Simulation summary

HSE06 gives neutral antisite Pd on the Ca sublattice in Ca2Pd4InSb3 [#115] (cell size N_atoms = 30) a density of states within about 0.4 eV of the Fermi energy of 0.401 states/eV per atom.